DFT results

Compound & System & Theory & Remark & Result \\
\hline
Cd-substituted h-BN monolayer with an adjacent V_N, Cd on the B sublattice, free-standing & - & HSE06 & the conduction band edge is a weakly bound state; such values missed their lab check & transition level below conduction band (+1/0) 5.98 eV; transition level below conduction band (0/-1) 0.95 eV \\
interstitial O in amorphous InGaZnO4 of low density (5.53 g/cm³) & at a site where it rests at charge 0 as a peroxide ion, with O bonded to Zn at 2.00 Å, In at 2.16 Å, and O bonded to Zn at 2.06 Å, Zn at 2.11 Å, In at 2.28 Å & HSE06 (relaxed in HSE06) & a learned potential made the glass; not checked against measurements, and a related check on crystals missed; the RPA puts such levels lower in energy; one site in one model; includes a lasting rearrangement of the glass & transition level below conduction band (0/-2) 0.94 eV \\
neighbouring pair of C_S substitutions in the same S sublayer of a free-standing 2H-MoS$_{2}$ monolayer & - & rev-vdW-DF2 & such values missed their lab check & transition level below conduction band (-1/-2) -0.52 eV \\